With r2SCAN, we obtain for orthorhombic SrIrNi intermetallic in Imma, No. 74 a V/N of 17.8 A^3/atom.
With r2SCAN+SOC, we obtain for cubic LaLi5 intermetallic in F-43m, No. 216 a V/N of 23.6 A^3/atom.